Formula  Space group  Theory  G [GPa]  Elastic modulus (E) [GPa]  Lateral contraction ratio ν  Crystal density [g/cm^3]  Bulk modulus [GPa]  Universal anisotropy  expt.
rhombohedral NaSr3IrO6  R-3c  DFT (r2SCAN)  56.8  144  0.27  6.17  105  0.07  -
YPtIn  P-62m  DFT (r2SCAN)  33.2  90.4  0.36  10.2  109  1.1  -
orthorhombic Sr3Ga3Al2  Cmcm  DFT (r2SCAN)  32.5  77.8  0.20  4.25  42.6  0.26  -
Y3CuSiS7  P63  DFT (r2SCAN)  37.9  96.9  0.28  4.01  72.6  0.36  density 4.069 g/cm³ (hexagonal, X-ray density)
BaIrCuGa  R3m  DFT (r2SCAN)  23.4  63.4  0.35  8.39  68.9  2.3  -
cubic Tl2ReCl6  Fm-3m  r²SCAN+rVV10  11.5  29.8  0.30  5.81  24.4  0.39  -
tetragonal Ti2NiRu  P4/mmm  DFT (r2SCAN)  76.7  203  0.32  7.59  193  0.15  -
KAlH2  Cmcm  DFT (r2SCAN)  12.1  30.1  0.25  1.46  18.9  1.7  -
orthorhombic Nd3ReO7  Cmcm  DFT (r2SCAN)  72.6  187  0.28  7.86  139  0.30  -
tetragonal Sc2NiGa  P4/mmm  DFT (r2SCAN)  45.5  118  0.30  5.29  99.0  1.1  -
orthorhombic Rb2Au3Tl  Pmma  DFT (r2SCAN)  15.2  39.3  0.29  9.00  31.7  0.67  -
trigonal La2Ni4AlSi  P-3m1  DFT (r2SCAN)  31.3  84.9  0.36  6.56  98.2  1.2  -
monoclinic Ti4Co2Ni3  C2/m  DFT (r2SCAN)  53.7  145  0.35  6.91  159  1.6  -
tetragonal Hf2NbGe  P4/mmm  DFT (r2SCAN)  51.5  137  0.33  11.5  135  0.96  -
tetragonal YCr2Si2  I4/mmm  DFT (r2SCAN)  70.6  172  0.22  4.88  100  0.46  -
Mg3Ag4In  P4/mmm  DFT (r2SCAN)  31.7  83.5  0.32  7.00  75.2  3.2  -